First-principles data

Task: estimate the rev-vdW-DF2 result for paraelectric SbSI (remark: doubtful).
Answer: orientationally averaged effective hole mass (harmonic average) 0.594 mₑ

Q: What does DFT-PBE give for cubic double perovskite GaSr2SbO6 ((110) plane strained biaxially by +2%) (remark: doubtful)?
A: The orientationally averaged effective hole mass (harmonic average) is 1.007 mₑ.

Task: estimate the SCAN result for orthorhombic Li3Na3P2 (Pmmm).
Answer: orientationally averaged effective hole mass (harmonic average) 0.950 mₑ

Q: What does DFT (LDA) give for orthorhombic Al3As2Sb (Imm2) ([100], [001] shear strain component = +1.12%) (remark: doubtful)?
A: The orientationally averaged effective hole mass (harmonic average) is 0.197 mₑ.

Task: estimate the DFT-r2SCAN result for pyrophanite (MnTiO3) (R-3) (on the lattice of ZnTiO3) (remark: doubtful).
Answer: orientationally averaged effective hole mass (harmonic average) 2.157 mₑ

Task: estimate the DFT-PBEsol result for cubic Na6AsPO8 (P23) (at p = 7.5 GPa) (remark: doubtful).
Answer: orientationally averaged effective hole mass (harmonic average) 3.866 mₑ

Q: What does PBE+D3(BJ) give for HgFI (P-4m2) (remark: doubtful)?
A: The orientationally averaged effective hole mass (harmonic average) is 1.155 mₑ.

Task: estimate the SCAN result for trigonal GeSiO4 (P321) (remark: doubtful).
Answer: orientationally averaged effective hole mass (harmonic average) 2.139 mₑ

Q: What does r2SCAN+D3(BJ) give for NaSrIn3P4 (P-43m)?
A: The orientationally averaged effective hole mass (harmonic average) is 0.297 mₑ.

Q: What does rev-vdW-DF2 give for WMo3Te8 (Pmm2) (remark: doubtful)?
A: The orientationally averaged effective hole mass (harmonic average) is 1.533 mₑ.

Task: estimate the DFT-PBEsol result for monoclinic SnSiO4 (P21) (remark: doubtful).
Answer: orientationally averaged effective hole mass (harmonic average) 5.227 mₑ

Q: What does DFT-PBEsol give for Sn2PO4Cl (Ama2) (-1.6% biaxial strain in the (001) plane)?
A: The orientationally averaged effective hole mass (harmonic average) is 0.626 mₑ, the strain energy is 2.830 meV atom⁻¹ and the direction-averaged in-plane stress σ_ip (positive for tension) is -1.425 GPa.

Task: estimate the r2SCAN+D3(BJ) result for rhombohedral ZnMg6S7 (R-3m) ([0001] axis strained uniaxially by -2%).
Answer: orientationally averaged effective hole mass (harmonic average) 0.553 mₑ

Task: estimate the GFN1-xTB (tight binding) result for W2Mo2S7Se (Pm) (remark: doubtful: it relaxed to a cell whose proportions differ from the given one's by over 8%).
Answer: orientationally averaged effective hole mass (harmonic average) 0.912 mₑ

Task: estimate the DFT-PBEsol result for rhombohedral BiLi2AsO6 (R3) (remark: doubtful).
Answer: orientationally averaged effective hole mass (harmonic average) 3.247 mₑ

Q: What does DFT-PBE give for tetragonal Hf2LaNaO6 (P4/mmm) (at p = 9 GPa) (remark: doubtful)?
A: The orientationally averaged effective hole mass (harmonic average) is 1.642 mₑ.

Task: estimate the DFT (LDA) result for tetragonal Zn3SiO5 (P4/nmm) ((001) plane strained biaxially by -1%) (remark: doubtful).
Answer: orientationally averaged effective hole mass (harmonic average) 1.408 mₑ

Task: estimate the DFT (LDA) result for cubic TiCaO3 (Pm-3m) (remark: doubtful).
Answer: orientationally averaged effective hole mass (harmonic average) 1.138 mₑ

Task: estimate the PBE+rVV10L result for tetragonal NaLuSSe (I41md) ([110] axis strained uniaxially by +1.5%).
Answer: orientationally averaged effective hole mass (harmonic average) 0.423 mₑ

Task: estimate the DFT-PBEsol result for LaBiAl2O6 (Imm2) (remark: doubtful).
Answer: orientationally averaged effective hole mass (harmonic average) 2.149 mₑ

Task: estimate the PBE+D3(BJ) result for LuOBiS2 (P4/nmm).
Answer: orientationally averaged effective hole mass (harmonic average) 0.198 mₑ, shear modulus (VRH average) 30.39 GPa, E_Hill 80.07 GPa, c11 155.3 GPa, c12 64.31 GPa and c13 37.56 GPa

Task: estimate the PBE+U result for monoclinic TiZrLaKO6 (P2/m) (remark: doubtful).
Answer: orientationally averaged effective hole mass (harmonic average) 1.426 mₑ

Q: What does DFT-PBE give for orthorhombic Zr2SnBaO6 (Pmm2) (remark: doubtful)?
A: The orientationally averaged effective hole mass (harmonic average) is 2.801 mₑ.

Q: What does rSCAN give for rhombohedral Al3ScO6 (R3) ((0001) biaxial strain, ε_∥ = -1.5%, ε_⊥ = 0)?
A: The orientationally averaged effective hole mass (harmonic average) is 2.829 mₑ.

Task: estimate the DFT-PBEsol result for tetragonal TiZr2HfSe8 (I-42m) (remark: doubtful: the gap is so narrow that the bands may be inverted).
Answer: orientationally averaged effective hole mass (harmonic average) 0.302 mₑ

Q: What does DFT-PBEsol give for trigonal Al2GaInN4 (P3m1) ([1-100] axis strained uniaxially by +1%)?
A: The orientationally averaged effective hole mass (harmonic average) is 0.664 mₑ, the strain energy is 0.876 meV atom⁻¹ and the σ (uniaxial, tension positive) is 2.483 GPa.

Task: estimate the DFT-PBEsol result for monoclinic ScLiAs2O7 (C2) ([100] axis strained uniaxially by +2.4%).
Answer: orientationally averaged effective hole mass (harmonic average) 3.402 mₑ, strain energy 1.861 meV atom⁻¹ and σ (uniaxial, tension positive) 2.165 GPa

Task: estimate the DFT (LDA) result for a nanosheet of TiZrPtS6 (lattice parameters set to HfZrTiS6 values).
Answer: orientationally averaged effective hole mass (harmonic average) 0.426 mₑ

Task: estimate the DFT-PBE result for orthorhombic Pb8S2Se3Te3 (Pmm2) ([001] axis strained uniaxially by +1%) (remark: doubtful).
Answer: orientationally averaged effective hole mass (harmonic average) 0.437 mₑ

Q: What does PBE+D3(BJ) give for SrAl2B2Se7 (R32) (remark: doubtful)?
A: The orientationally averaged effective hole mass (harmonic average) is 5.866 mₑ.

Q: What does DFT-PBE give for a sheet of Al4Se3S (remark: doubtful)?
A: The orientationally averaged effective hole mass (harmonic average) is 2.511 mₑ.

Task: estimate the DFT (LDA) result for orthorhombic Al2GaBN4 (Pmm2).
Answer: orientationally averaged effective hole mass (harmonic average) 2.133 mₑ